Calculated properties

rev-vdW-DF2 predicts that decomposition of surface-bound cyclo[C(C(C)(CH2))CH(O)CHC(C)CHCH] to adsorbed cyclo[C(C(C)(CH2))CH(O)CC(C)CHCH] and adsorbed H over Ru(0001) has a C-H distance in the transition state (breaking bond) of 1.75 Å, a magnitude of the transition state's imaginary frequency (rigid slab) of 872 cm-1, a net Bader charge on the adsorbate in the transition state of -1.93 e and a zero-point correction to the forward barrier of -0.20 eV. rev-vdW-DF2 predicts that the reaction Rh(acac)* + O* → Rh(CH3C(O)CHC(CH2)O)* + OH* on Rh(211) (acac: acetylacetonate) has a C-H distance in the transition state (breaking bond) of 1.38 Å, a H-O distance in the transition state (forming bond) of 1.42 Å, a magnitude of the transition state's imaginary frequency (rigid slab) of 1549 cm-1, a net Bader charge on the adsorbate in the transition state of -1.01 e and a zero-point correction to the forward barrier of -0.17 eV. rev-vdW-DF2 predicts that the decomposition of surface-bound HCOOH to surface-bound COOH and H on Mo(110) with 10.7 coadsorbed F atoms per nm² (in-plane cell area 1.12 nm²) (remark: the layer has a lower arrangement that the search missed; the barrier may be too high, as the path starts above the reactants' lowest state; the layer rearranges into a higher form than its reference, and a lower one may exist) has a C-H distance in the transition state (breaking bond) of 1.38 Å, a magnitude of the transition state's imaginary frequency (rigid slab) of 241 cm-1, a net Bader charge on the adsorbate in the transition state of -0.74 e and a zero-point correction to the forward barrier of -0.11 eV. rev-vdW-DF2 predicts that the reaction CCH2CH2CCCH2CHC* + O* → CCH2CH2CCCHCHC* + OH* on the Ir(111) surface (remark: a much lower path may exist) has a C-H distance in the transition state (breaking bond) of 1.32 Å, a H-O distance in the transition state (forming bond) of 1.27 Å, a magnitude of the transition state's imaginary frequency (rigid slab) of 1250 cm-1, a net Bader charge on the adsorbate in the transition state of -1.26 e and a zero-point correction to the forward barrier of -0.16 eV. rev-vdW-DF2 gives N(CH3)2(ads) → CH3NCH2(ads) + H(ads) on CoSi(100) with mixed Co/Si termination a C-H distance in the transition state (breaking bond) of 1.67 Å, a magnitude of the transition state's imaginary frequency (rigid slab) of 692 cm-1, a net Bader charge on the adsorbate in the transition state of -0.57 e and a zero-point correction to the forward barrier of -0.14 eV. rev-vdW-DF2 gives the reaction Ru(acac)* → Ru(CH3C(O)CC(CH3)O)* + H* on Ru/Si-terminated CsCl-type RuSi(110) (acac: acetylacetonate) (remark: the barrier may be too low, as DFT didn't follow the whole path) a C-H distance in the transition state (breaking bond) of 1.56 Å, a magnitude of the transition state's imaginary frequency (rigid slab) of 679 cm-1, a net Bader charge on the adsorbate in the transition state of -1.34 e and a zero-point correction to the forward barrier of -0.19 eV. rev-vdW-DF2 gives CHCHC(CHC)CHCH(ads) → CHCHC(CHC)CHC(ads) + H(ads) on the Ni(111) surface a C-H distance in the transition state (breaking bond) of 1.72 Å, a magnitude of the transition state's imaginary frequency (rigid slab) of 769 cm-1, a net Bader charge on the adsorbate in the transition state of -1.29 e and a zero-point correction to the forward barrier of -0.12 eV. rev-vdW-DF2 gives the reaction CH3N(CH3)CH2C(CH3)(O)O* → CH3N(CH3)CHC(CH3)(O)O* + H* on Cu(111) a C-H distance in the transition state (breaking bond) of 1.86 Å, a magnitude of the transition state's imaginary frequency (rigid slab) of 312 cm-1, a net Bader charge on the adsorbate in the transition state of -0.91 e and a zero-point correction to the forward barrier of -0.22 eV. rev-vdW-DF2 predicts that splitting of chemisorbed CH3CH into adsorbed CH2CH and a hydrogen adatom on Si-terminated NbSi2(10-12) has a C-H distance in the transition state (breaking bond) of 1.59 Å, a magnitude of the transition state's imaginary frequency (rigid slab) of 810 cm-1, a net Bader charge on the adsorbate in the transition state of -1.12 e and a zero-point correction to the forward barrier of -0.13 eV. rev-vdW-DF2 predicts that CH3CHCHC(CH3)O(ads) → CH3CCHC(CH3)O(ads) + H(ads) on IrAl(110) with mixed Al/Ir termination has a C-H distance in the transition state (breaking bond) of 1.61 Å, a magnitude of the transition state's imaginary frequency (rigid slab) of 841 cm-1, a net Bader charge on the adsorbate in the transition state of -1.06 e and a zero-point correction to the forward barrier of -0.18 eV. rev-vdW-DF2 predicts that splitting of chemisorbed CHNH into adsorbed CNH and a hydrogen adatom on Al-terminated RuAl(100) has a C-H distance in the transition state (breaking bond) of 1.90 Å, a magnitude of the transition state's imaginary frequency (rigid slab) of 570 cm-1, a net Bader charge on the adsorbate in the transition state of -2.38 e and a zero-point correction to the forward barrier of -0.16 eV. rev-vdW-DF2 predicts that CH2CCHCCH2(ads) → CH2CCHCCH(ads) + H(ads) on NiAl(110) with mixed Al/Ni termination has a C-H distance in the transition state (breaking bond) of 1.82 Å, a magnitude of the transition state's imaginary frequency (rigid slab) of 700 cm-1, a net Bader charge on the adsorbate in the transition state of -2.35 e and a zero-point correction to the forward barrier of -0.16 eV. rev-vdW-DF2 gives splitting of chemisorbed CH2NH2 into adsorbed CHNH2 and a hydrogen adatom on Si-terminated Mo3Si(110) a C-H distance in the transition state (breaking bond) of 1.73 Å, a magnitude of the transition state's imaginary frequency (rigid slab) of 699 cm-1, a net Bader charge on the adsorbate in the transition state of -0.98 e and a zero-point correction to the forward barrier of -0.16 eV. rev-vdW-DF2 gives the elementary step cyclo[C(CHCH)CHCHCHCH]* + O* -> cyclo[C(CHC)CHCHCHCH]* + OH* on the Co(0001) surface (remark: close to its periodic image, so may depend on the cell's size) a C-H distance in the transition state (breaking bond) of 1.43 Å, a H-O distance in the transition state (forming bond) of 1.25 Å, a magnitude of the transition state's imaginary frequency (rigid slab) of 1531 cm-1, a net Bader charge on the adsorbate in the transition state of -1.62 e and a zero-point correction to the forward barrier of -0.12 eV. rev-vdW-DF2 predicts that the reaction CH3CHCH* → CH3CCH* + H* on Si-terminated C49-TiSi2(021) (axes a < c < b) has a C-H distance in the transition state (breaking bond) of 1.65 Å, a magnitude of the transition state's imaginary frequency (rigid slab) of 826 cm-1, a net Bader charge on the adsorbate in the transition state of -1.86 e and a zero-point correction to the forward barrier of -0.19 eV.